Calculated properties

Within r²SCAN with spin–orbit coupling, electrons in AlVO4 (C2/m) is found to have a Seebeck coefficient at 300 K (doping 1e+18 per cm³) of -817 μV/K, a Seebeck coefficient at 300 K (doping 1e+19 per cm³) of -619 μV/K, a Seebeck coefficient at 300 K (doping 1e+20 per cm³) of -421 μV/K and a Seebeck coefficient at 300 K (doping 1e+21 per cm³) of -227 μV/K. Within r²SCAN with spin–orbit coupling, p-type conduction in niobium rhodium germanide NbRhGe (F-43m, no. 216) (remark: The undoped crystal's own electrons and holes change the coefficient by 10 μV/K or more up to 10¹⁹ per cm³ at 900 K, and the second set's often at heavier doping and lower temperature too. Those values hang on the gap, and on giving electrons and holes the same relaxation time. HSE06 gives these bands a gap of 1.33 eV) is found to have a Seebeck coefficient at 300 K (doping 1e+18 per cm³) of 565 μV/K, a Seebeck coefficient at 300 K (doping 1e+19 per cm³) of 369 μV/K, a Seebeck coefficient at 300 K (doping 1e+20 per cm³) of 194 μV/K and a Seebeck coefficient at 300 K (doping 1e+21 per cm³) of 99 μV/K.